1. low-cristobalite SiO2(101) (single-silanol coverage: 4.9 nm⁻²), band of the O-H stretch of hydrogen-bonded OH bonded to Si (the higher in wavenumber of 2 such; one mode per cell) at the reacting site after the step O-HfCl3* + HCOOH → O-HfCl2(O2CH)* + HCl (earlier: HfCl4 binds at O-H and loses Cl as HCl), supercell cross-section 1.6 nm²: rev-vdW-DF2 (remark: such values missed their lab check in r2SCAN+rVV10; the product may have lower forms) harmonic wavenumber 3551 cm-1